formula, space group, system, functional, remark, result
ZrFeIrIn, F-43m, -, SCAN, -, cell volume per atom 16.0 Å3/atom
Sn3SSe3Te2, P3m1, -, rVV10, -, bulk modulus K 31 GPa
Ti2TaMo3, P2/m, -, PBEsol, -, minimum optical phonon frequency ω_min at the Γ point (imaginary modes negative) 94.18 cm-1; electron-phonon coupling strength λ 0.794; electronic mean free path at T = 300 K 3.355 nm
SnSiGe₂, P3m1, -, PBEsol, without LO-TO splitting, highest Γ-point phonon frequency 385 cm-1
SrTaIr₂Al, I-4m2, -, PET-MAD-S 1.6 (machine-learned potential), -, cell volume per atom 20.2 Å3/atom
LaCuSnS₃, Ama2, -, r2SCAN, -, effective mass of electrons 1.18 m₀
K₂CaMgP₂, P-4m2, -, PET-MAD-S 1.6 (machine-learned potential), -, elastic modulus C44 12.17 GPa; Voigt-Reuss-Hill Poisson ratio ν_VRH 0.251; polycrystalline P-wave velocity 5.107 km s⁻¹; polycrystalline transverse sound velocity 2.946 km s⁻¹; ΘD (elastic) 320.8 K
CaCuGe, P4/nmm, -, HSE06, -, ΔEf -0.44 eV per atom
Ag2ScBO4, I-4, +1.2% shear strain between [100] and [001], PBEsol, -, minimum optical phonon frequency ω_min at the Γ point (imaginary modes negative) 58.14 cm-1; mean electronic dielectric constant ε∞ 5.236; polarization-averaged long-wavelength refractive index 2.288
ScAgSe2, P-421m, -, PET-OMAD-S (machine-learned potential), -, elastic modulus C44 38.90 GPa; Voigt-Reuss-Hill Poisson ratio ν_VRH 0.282; polycrystalline P-wave velocity 4.102 km s⁻¹; polycrystalline transverse sound velocity 2.259 km s⁻¹; ΘD (elastic) 272.3 K
Ca₄Sc₆O₁₃, I-43m, -, TM, -, cell volume per atom 18.1 Å3/atom
K₄SiGeP₄, I222, -, SCAN+rVV10, -, theoretical bandgap energy 1.29 eV
SrNiAgZn, R3m, -, r2SCAN+rVV10, -, cell volume per atom 21.2 Å3/atom
Sr2Cu, Pnnm, on the lattice of Sr2Au, r2SCAN, -, mean nearest-neighbour distance 3.115 Å; average distance from the Cu site to its 6 nearest neighbors 3.124 Å
Ti2TaNbCu8, C2/m, -, PET-OMat-S (machine-learned potential), -, cell volume per atom 13.6 Å3/atom
Z-phase TaCrN, P4/nmm, -, HSE06, -, DOS within ~0.2 eV of EF 0.269 states/eV per atom
NaAgIn2S4, I-4, on the lattice of NaAgGa2S4, HSE06, -, theoretical minimum direct band gap 2.467 eV
KAlSbH, R3m, -, PBEsol, -, bulk modulus K 28 GPa
SrHfV₂O₈, C2/m, +0.75% [001] uniaxial strain, rSCAN, -, theoretical minimum direct band gap 3.521 eV
Al₃B₄N₇, R3m, at p = 10 GPa, r2SCAN, -, relative change in volume ΔV/V0 -3.379 %
TaAu₂, P6/mmm, -, HSE06, -, ΔEf -0.05 eV per atom
RhPd₂In₃, P4/mmm, -, HSE06, -, cell volume per atom 17.1 Å3/atom
CsMgCuSe₂, Cmme, -, HLE16, -, mean electronic dielectric constant ε∞ 3.513; polarization-averaged long-wavelength refractive index 1.874
SbRh₃, Pm-3m, under biaxial strain of -2.4% in the (001) plane, r2SCAN, without LO-TO splitting, highest Γ-point phonon frequency 251 cm-1